Simulation summary

At the HSE06 level, the Zn_{Ga}–Mg_{Ga} complex in hexagonal GaN (charge -1, spin 1/2, about C1 symmetry, nucleus: Ga with 4 N at 1.94 to 1.96 Å, 4.86 Å from the atom with the most spin) shows an e²qQ/h for ⁶⁹Ga of -3.68 MHz, a quadrupolar asymmetry parameter η_Q of 0.58, a Voronoi spin population of the atom of 0.004 electrons, a s-orbital spin population in the atom's PAW sphere of -0.001 electrons, a net p-electron spin within the atom's projector augmented-wave sphere of 0.003 electrons and a d-orbital spin population in the atom's PAW sphere of 0.004 electrons.